SrCuBi (R3m, No. 160), Ag substitutional on Cu (Ag$_{\mathrm{Cu}}$) (7-fold site), sublattice concentration 1/8 | HSE12s | electronic density of states near the Fermi level (within about 0.4 eV): 0.090 states/eV per atom
Nb$_5$Te$_4$ (I4/m, No. 87), (101) surface, t$_{film}$ = 6.8 Å | HSE06 hybrid DFT | computed energy gap: 0.00 eV